First-principles data

DFT-HSE06 gives interstitial H near the interface of SiO₂ with Al₀.₂₅Ga₀.₇₅N of either polarity (d = 1.5 Å into a-SiO₂ from the metal-polar (0001) Al₀.₂₅Ga₀.₇₅N interface (#1), bound to 1 N (q = +1) and to 1 Al (q = -1)) (remark: one site in one model; a metastable level; the H stays a proton, with its electrons on the stack's own atoms; this method missed its lab check; includes rebonding) a Franck–Condon (vertical) charge transition level, -1 → 0, above the Al₀.₂₅Ga₀.₇₅N valence band edge of 0.09 eV, a relaxation energy after the vertical transition from charge -1 to 0 of 1.45 eV and a 1D configuration coordinate offset ΔQ, charge states 0/-1 of 3.1 amu^½ Å.